First-principles data

When H3PO4 attack on a VO(OH)2-OVO(OH)2 cluster representing V2O5 with V–O bond rupture in aqueous medium (microsolvated by 3 extra waters, 1 mol/L etchant, metal binds the entering ligand first) is calculated with r²SCAN-D4/SMD//B3LYP-D4 (remark: this method missed its lab check; in ωB97M-V/SMD it lies below a neighboring minimum, so is no barrier from that side; includes the metal's uptake of water; the metal may hold too few waters; forms with a further bridge, which can be much lower, were left out), the Gibbs energy ΔG of transition state 2 (transfer of hydrogen) relative to the infinitely separated reactants at 25 °C is 25.4 kJ/mol. When the reaction N-H* + SiMe3(OMe) → N-SiMe3* + MeOH (first ligand exchange) on (0001) surface of β-Si3N4 covered by 6.0 NH2 and 6.0 NH per nm² (1.50 nm² supercell) is calculated with r²SCAN+rVV10, the zero-point vibrational contribution to the activation energy out of the adsorbed precursor state is -0.02 eV, the ΔE_ZPE of the TS with respect to the separated reactants is -0.01 eV, the ZPE contribution to the adsorption energy of the precursor state before reaction is 0.01 eV and the change in zero-point energy from the separated reactants to the separated products is 0.00 eV. When the aqueous cleavage of the Ge-O bond of GeH2(SiH3)-OH (a cluster model of SiGe) by F⁻ (3 further explicit waters, etchant at 1 mol/L, associative path) is calculated with r²SCAN-D4/SMD//B3LYP-D4 (remark: this method missed its lab check; rough, as its top isn't a saddle), the Δ‡G at 25 °C (greatest increase from the reactants or any preceding local minimum) is 78.7 kJ/mol and the log₁₀(k_TST/s⁻¹) per bond (25 °C, [etchant] = 1 M) is -1.0. When an ordered monolayer of the thiol C18H38S (R-SH → RS* + H*, R = octadecyl, H* on a surface anion) on bare AlN(10-10) (3.24 molecules per nm², 1 per cell) is calculated with rev-vdW-DF2 (remark: not checked against measurements), the ΔE_rxn per molecule (vs uncoated surface + gas, negative if favourable) is -4.43 eV and the energy change per unit area on reaction of the gas with the uncoated surface (negative if energy is released) is -14.3 eV/nm².